[HISS] zinc-blende Si₀.₅Ge₀.₅ (F4̄3m), H–Ga defect pair (Hᵢ–Ga_Si), ordered compound, not a random alloy, M_tot(q = -1) = 1 μB, M_tot(q = -2) = 0 μB, q = -1 in a local, not global, energy minimum (remark: one charge is never the lowest (negative U); the pair isn't bound at some charges; this method missed its lab check): transition level above valence band (-1/-2) = 0.65 eV, transition level below conduction band (-1/-2) = 0.70 eV
[r2SCAN] hexagonal lanthanum(III) oxide (P3̄m1), vacancy–Zr defect pair (v_La–Zr_La), most favourable atomic arrangement for each defect charge (remark: one charge would lose its carrier to a band; not checked against measurements): transition level above valence band (-2/-3) = 4.25 eV, pressure coefficient of the transition level's height above the valence band (-2/-3) = 17 meV/GPa, pressure coefficient of the transition level's depth below the conduction band (-2/-3) = -15 meV/GPa
[HSE06] BN (F-43m), Ni on B's site, net spin 2 μB at charge +1 and 3 μB at charge 0: transition level above valence band (+1/0) = 0.17 eV, transition level below conduction band (+1/0) = 5.62 eV
[DD-RSH-CAM] beta-gallia (C2/m), Sr substituting for Ga, Wyckoff position 4i, 6-fold coordinated by O, average bond length 2.00 Å (remark: a charge may not be stable; the carriers may be the host's own; the host's gap may be too wide; this method missed its lab check): transition level above valence band (+1/0) = 1.85 eV, transition level below conduction band (+1/0) = 3.87 eV
[r2SCAN] monoclinic zirconium oxide, vacancy–Sr defect pair (v_O–Sr_Zr), most favourable atomic arrangement for each defect charge (remark: not checked against measurements): transition level above valence band (0/-1) = 3.50 eV, pressure coefficient of the transition level's height above the valence band (0/-1) = 1 meV/GPa, pressure coefficient of the transition level's depth below the conduction band (0/-1) = -1 meV/GPa
[DD-RSH-CAM] Al₇BN₈ (Cm), Gd substituting for B, atomically ordered alloy (remark: the carriers may be the host's own; 4f levels left out): transition level above valence band (+1/0) = 0.37 eV, transition level below conduction band (+1/0) = 5.52 eV
[DD-r²SCAN] zinc-blende AlAs (F-43m), vacancy of As, net spin 1 μB at charge +2 and 0 μB at charge +1 (remark: one charge is never the lowest (negative U)): transition level above valence band (+2/+1) = 0.36 eV, transition level below conduction band (+2/+1) = 1.99 eV
[DD-RSH-CAM] CuAu-I Ga₀.₅Al₀.₅As, interstitial Pd atom, atomically ordered alloy (remark: a lower state may be missing; less sure for a partly filled d or f shell; this method missed its lab check): transition level above valence band (+1/0) = 0.18 eV, transition level below conduction band (+1/0) = 1.84 eV
[r²SCAN with HSE06 band edges] paratellurite (tellurium(IV) oxide), Pd substituting for Te (remark: less sure for a partly filled d or f shell; the host's gap may be too narrow): transition level above valence band (-2/-3) = 3.20 eV, transition level below conduction band (-2/-3) = 0.96 eV
[DD-RSH-CAM] ordered Mg₀.₅Zn₀.₅Se (P4̄m2), interstitial Ti atom, atomically ordered alloy (remark: a lower state may be missing; less sure for a partly filled d or f shell; this method missed its lab check): transition level above valence band (+3/+2) = 0.39 eV, transition level below conduction band (+3/+2) = 3.36 eV, transition level above valence band (+2/+1) = 2.56 eV, transition level below conduction band (+2/+1) = 1.19 eV, transition level above valence band (+1/0) = 3.74 eV, transition level below conduction band (+1/0) = 0.01 eV
[HSE06] ordered In₀.₅Al₀.₅P (P4̄m2), Ca substituting for In (remark: not checked against measurements): transition level above valence band (0/-1) = 0.23 eV, transition level below conduction band (0/-1) = 2.03 eV
[DD-r²SCAN] α-aluminium oxide (R3̄c), interstitial Fe atom, M_tot = 2 μ_B at q = +4, M_tot = 1 μ_B at q = +3 (remark: an unsure charge correction): transition level above valence band (+4/+3) = 0.93 eV, transition level below conduction band (+4/+3) = 9.22 eV
[HSE06] 3R-molybdenum(IV) sulfide, Au substituting for Mo (remark: spin-orbit coupling matters here, and is left out; less sure for a partly filled d or f shell): transition level above valence band (0/-1) = 0.47 eV, transition level below conduction band (0/-1) = 0.83 eV
[DD-RSH-CAM] rhombohedral LaAlO3 (R-3c), interstitial W (remark: a lower state may be missing; spin-orbit coupling matters here, and is left out; less sure for a partly filled d or f shell; r2SCAN misplaces the host's 4f levels; an unsure finite-size correction; the host's gap may be too wide; the guest may have taken a host atom's site; this method missed its lab check): transition level above valence band (+6/+5) = 2.73 eV, transition level below conduction band (+6/+5) = 3.68 eV
[r²SCAN with HSE06 band edges] MgZn3Se4 (P-43m), interstitial W, an ordered alloy (remark: a lower state may be missing; spin-orbit coupling matters here, and is left out; less sure for a partly filled d or f shell; a charge may not be stable; the host's gap may be too narrow): transition level above valence band (+1/0) = 2.35 eV, transition level below conduction band (+1/0) = 0.29 eV, transition level above valence band (0/-1) = 2.50 eV, transition level below conduction band (0/-1) = 0.14 eV
[G₀W₀@r²SCAN + r²SCAN relaxation energies] cubic Sc2O3 (Ia-3), Ru on Sc's site, on the 8a site with 6 O neighbours at a mean 2.12 Å (remark: less sure for a partly filled d or f shell; the host's gap may be too narrow; not converged with the cell's size; not checked against measurements): transition level above valence band (0/-1) = 4.09 eV
[HSE06] MgZn7Se8 (F-43m), Li on Mg's site, an ordered alloy (remark: the host's gap may be too narrow; not checked against measurements): transition level above valence band (+1/-1) = 0.14 eV, transition level below conduction band (+1/-1) = 2.36 eV
[HSE06] BiSbTe3 (P2/m), B on Te's site, an ordered alloy, on the 2n site with 1 Sb + 2 Bi neighbours at a mean 3.04 Å (remark: an unsure finite-size correction; spin-orbit coupling matters here, and is left out; a charge may not be stable; this method missed its lab check): transition level above valence band (-1/-3) = 0.55 eV, transition level below conduction band (-1/-3) = 0.09 eV
[DD-RSH-CAM] ordered Ga₀.₁₂₅Al₀.₈₇₅N (Cm), Sr substituting for Al, ordered compound, not a random alloy, Wyckoff site 2a, 4 × N at d_avg = 1.90 Å (remark: a lower state may be missing; this method missed its lab check): transition level above valence band (+2/+1) = 0.68 eV, transition level below conduction band (+2/+1) = 5.31 eV, transition level above valence band (+1/0) = 1.35 eV, transition level below conduction band (+1/0) = 4.64 eV, transition level above valence band (0/-1) = 1.98 eV, transition level below conduction band (0/-1) = 4.00 eV
[DD-r²SCAN] indium(III) phosphide, Bi substituting for In, M_tot = 0 μ_B at q = +2, M_tot = 1 μ_B at q = +1: transition level above valence band (+2/+1) = 0.25 eV, transition level below conduction band (+2/+1) = 1.23 eV
[r2SCAN] rutile stannic oxide, Os substituting for Sn, M_tot = 2 μ_B at q = +2, M_tot = 3 μ_B at q = +1, metastable state at q = +2 (remark: a lower electronic state was found; this method missed its lab check): transition level above valence band (+2/+1) = 0.28 eV, transition level below conduction band (+2/+1) = 1.50 eV
[r²SCAN+rVV10] single Au atom adsorbed on a free-standing 2H-WS₂ monolayer at +2% biaxial strain (remark: such values missed their lab check): transition level above valence band (+1/0) = 0.17 eV, transition level below conduction band (+1/0) = 1.30 eV, transition level relative to the vacuum level (+1/0) = -5.64 eV, transition level above valence band (0/-1) = 1.76 eV, transition level below conduction band (0/-1) = -0.29 eV, transition level relative to the vacuum level (0/-1) = -4.05 eV
[HSE06 + a hydrogenic model with r²SCAN's band mass] ordered Mg₀.₅Zn₀.₅O (Pmc2₁), Er substituting for Zn, atomically ordered alloy (remark: the host's gap may be too narrow; this method missed its lab check; 4f levels left out): transition level above valence band (+1/0) = 3.78 eV, transition level below conduction band (+1/0) = 0.08 eV
[DD-r²SCAN] wurtzite GaN (P63mc), Mg on Ga's site next to a vacancy of Ga, net spin 3 μB at charge -1 and 2 μB at charge -2 (remark: the spin is unsure; the pair isn't bound at some charges): transition level above valence band (-1/-2) = 1.96 eV, transition level below conduction band (-1/-2) = 1.73 eV
[r²SCAN+rVV10 with HSE06 band edges + a hydrogenic model with r²SCAN's band mass] ordered In₀.₇₅Al₀.₂₅As (P4̄3m), Te substituting for As, atomically ordered alloy (remark: spin-orbit coupling matters here, and is left out; this method missed its lab check): transition level above valence band (+1/0) = 1.03 eV, transition level below conduction band (+1/0) = 0.00 eV
[HSE06] 4H-carborundum (P6₃mc), complex formed by a missing Si atom and vanadium substituting for Si, at the h site of Si and the k site of Si, spin moment 1 μB in charge state -2 and 0 μB in charge state -3 (remark: the spin is unsure; may be a broken-symmetry spin state): transition level above valence band (-2/-3) = 2.66 eV, transition level below conduction band (-2/-3) = 0.48 eV
[DD-RSH-CAM] luzonite Ga₀.₇₅Al₀.₂₅As (P4̄3m), vanadium substituting for Ga, atomically ordered alloy (remark: less sure for a partly filled d or f shell; this method missed its lab check): transition level above valence band (0/-1) = 1.21 eV, transition level below conduction band (0/-1) = 0.69 eV
[HSE06] rutile GeO2 (P42/mnm), Sc on Ge's site, in its lowest form at each charge (remark: not checked against measurements): transition level above valence band (0/-1) = 0.24 eV, pressure coefficient of the transition level's height above the valence band (0/-1) = -5 meV/GPa, pressure coefficient of the transition level's depth below the conduction band (0/-1) = 57 meV/GPa
[HISS] HfO2 (Pca21), Si on Hf's site, net spin 0 μB at charge 0 and 1 μB at charge -1, in a metastable form at charge 0 (remark: this method missed its lab check): transition level above valence band (0/-1) = 5.58 eV, transition level below conduction band (0/-1) = 1.39 eV
[HSE06] ordered Ga₀.₂₅Al₀.₇₅P (P4̄3m), W substituting for Al, atomically ordered alloy (remark: spin-orbit coupling matters here, and is left out; less sure for a partly filled d or f shell; a charge may not be stable): transition level above valence band (+2/+1) = 0.02 eV, transition level below conduction band (+2/+1) = 2.28 eV
[HSE06] disilicon dinitride oxide (Cmc2₁), N–N defect pair (N_O–N_O), most favourable atomic arrangement for each defect charge (remark: not checked against measurements): transition level above valence band (+2/+1) = 0.21 eV, pressure coefficient of the transition level's height above the valence band (+2/+1) = -7 meV/GPa, pressure coefficient of the transition level's depth below the conduction band (+2/+1) = 65 meV/GPa
[HISS] gallium(III) arsenide, interstitial Rh atom, M_tot = 1 μ_B at q = 0, M_tot = 0 μ_B at q = -1 (remark: this method missed its lab check): transition level above valence band (0/-1) = 1.35 eV, transition level below conduction band (0/-1) = 0.37 eV